DFT results

With r2SCAN+rVV10, we obtain for ordered BSe0.5S0.5 (#160) a hole effective mass in the heaviest direction of 1.49 m0, a splitting between the top two valence bands at the VBM of 1.01 eV, a minimum CB to CB+1 separation ΔE_min around the CBM of 0.60 eV, a smallest energy separation to the next band among states near the valence band maximum of 0.91 eV and a limited electron density-of-states effective mass of 2.43 m0.
Calculations on BaYAgO3 (#12) with r2SCAN yield a volume of 16.0 Å3/atom.
Calculations on Tl2MgCl2 (#164) with r2SCAN+rVV10, from the Fermi surface yield an average unscreened plasma frequency of 5.06 eV.
Calculations on MoOClF (#71) with r2SCAN+rVV10 yield an E_f of -1.95 eV per atom.
With r2SCAN, we obtain for SrAu3Ge (#99) an E_f of -0.53 eV per atom.
Calculations on TcSi (Pm-3m) with isotropic Eliashberg theory in PBEsol yield an isotropic Migdal–Eliashberg critical temperature of 7.9 K.
Calculations on K3Au3P2 (#166) with G0W0 with the Wannier-Mott model (from r2SCAN) (remark: with the binding by the Wannier-Mott model) yield a computed G0W0+BSE optical gap of 1.86 eV.
With r2SCAN, we obtain for BaPd3In2 (#191) a magnetic moment of 0.00 Bohr magnetons per atom.
With r2SCAN, we obtain for Nb2Pd (#139) a magnetic moment of 0.00 Bohr magnetons per atom.
With r2SCAN, we obtain for ordered Na0.5Li0.5H (#166) an E_f of -0.33 eV per atom.
With r2SCAN, we obtain for Zr6RuSb2 (#139) an E_f of -0.47 eV per atom.
With r2SCAN, we obtain for vacancy-ordered double perovskite Cs2TiBr6 a D_calc of 4.15 g/cm^3, a ΔE vs. competing phases of -81 meV atom⁻¹ and an atomization energy per atom of 3.32 eV per atom.
With r2SCAN, we obtain for KBS3 (#9) a magnetic moment of 0.00 Bohr magnetons per atom.
Calculations on KAu4Cd2 (I4/mmm) with r2SCAN yield a volume of 21.0 Å3/atom.
With r2SCAN+rVV10, we obtain for La6ZnIn (#123) a volume of 30.8 Å3/atom.
With the Bethe-Salpeter equation (on r2SCAN's bands, from G0W0's gap), we obtain for cristobalite-type BPO4 (I-4) (gap: G0W0) a computed first bright exciton energy (based on the G0W0 gap) of 10.67 eV.